Calculated properties

Task: estimate the EAM (force field) result for a (110)-oriented surface of Co-Ni-Cu compound CoNi2Cu [Pmm2] (thickness t = 8.0 Å).
Answer: surface energy σ 1.7 J/m^2